RPBE run on Zr2Ni6Si [C2/m], slab: large finished: DFT-RPBE H₂O adsorption energy = -0.68 eV, DFT-RPBE NH₃ adsorption energy = -0.86 eV, H₂O adsorption energy minus NH₃ adsorption energy using the RPBE functional = 0.18 eV